Formula & Space group & Case & Method & Result \\
\hline
Ra2AsI & R-3m & neutral I interstitial, 28-atom cell & HSE06 & theoretical largest gap near E$_{F}$ 1.058 eV; theoretical HOMO-LUMO gap 0.983 eV; total spin moment m$_{s}$ of the cell 1 Bohr magnetons \\
Y$_{2}$Pt$_{3}$CuGe$_{4}$ & C222 & $\mathrm{Ni_{Pt}}$ defect (4-fold site), sublattice concentration 1/9 & r2SCAN+rVV10 & energy of substitution 0.65 eV \\
Ta$_{3}$NbC$_{2}$N$_{2}$ & P$\bar{6}$m2 & $\mathrm{V_{Nb}}^{0}$ defect, vs. pure elements, 32 atoms/cell & r2SCAN & ΔE$_{f}$ 4.41 eV \\
Ti2RuAu & P4/mmm & Zr substituting for Ti, 1 in 16 & r2SCAN & energy of substitution 0.05 eV \\
Nb$_{2}$W$_{2}$S$_{5}$Se$_{3}$ & Pm & - & r2SCAN+D3(BJ) & DOS near E$_{F}$ (about ±0.4 eV) 0.472 states/eV per atom \\
Rh$_{2}$ZnGe & P4/mmm & (110)-oriented surface, slab thickness = 8.5 Å & PBEsol & work function φ 4.86 eV \\
TaWO$_{4}$ & Cm & atomically thin sheet, 2-layer stack & v2-sregTM & work function φ 7.26 eV \\
Pb3SnS4 & R-3m & (10-10) surface, 6.0 Å film & PBEsol & conduction band minimum below the vacuum level 4.23 eV \\
MgCd$_{2}$S$_{2}$Te & P3m1 & (11$\bar{2}$0)-oriented surface, slab thickness = 10.6 Å & LDA & conduction band minimum below the vacuum level 4.37 eV \\
TiRuCoGe & F$\bar{4}$3m & - & PBEsol & enthalpy of formation -0.56 eV/atom \\
V7Ru & Im-3m & neutral V vacancy (next to 2 Ru and 6 V), 32-atom cell, Ru-rich & SevenNet-l3i5 (machine-learned potential) & ΔE$_{f}$ 1.86 eV \\
Y$_{4}$As$_{2}$PSb & Cmmm & - & vdW-DF-C09 & DOS near E$_{F}$ (about ±0.4 eV) 0.147 states/eV per atom \\